DFT results

Task: estimate the B3LYP-D4/C-PCM result for the first transition state in the aqueous cleavage of the Ge-H bond of GeH3-H by OH⁻ (3 further explicit waters, etchant at 1 mol/L, associative path; at this point: Ge-O forms).
Answer: internuclear distance of the scissile Ge–H bond to the leaving group 1.643 angstrom, magnitude of the imaginary vibrational frequency 53 1/cm, length of the partially formed Ge-O bond 2.262 angstrom and entering group–reaction centre–leaving group angle 178 °